We ran r²SCAN on Zn2Ru5B4 (space group Pbam) and found that its interband imaginary permittivity ε″ at 0.5 eV is 37, its interband imaginary permittivity ε″ at 0.75 eV is 21, its interband imaginary permittivity ε″ at 1 eV is 20, its interband imaginary permittivity ε″ at 1.25 eV is 19, its interband imaginary permittivity ε″ at 1.5 eV is 20 and its interband imaginary permittivity ε″ at 2 eV is 22.